First-principles data

1. InGaZnO4 (amorphous), O vacancy (charge +1; the missing O was bonded to 1 In, 1 Ga and 2 Zn; nearest metals Ga at 1.9 Å, Zn at 2.3 Å, In at 2.4 Å, Zn at 2.4 Å and In at 3.6 Å): hybrid DFT (HSE06) (remark: not checked against measurements; a learned potential made the glass; it may ionize in a larger cell) energy with respect to the mean of the two adjacent charge states (positive means this state is never stable) 0.30 eV